compound	space group	theory	remark	result
Ti3CN2	P-3m1	LDA	doubtful: it includes the strain energy of another functional's geometry	E_f -1.8 eV atom⁻¹
BaMnPSb	I4/mmm	GGA-PBEsol	-	largest single-site spin moment (m_max) 3.160 μ_B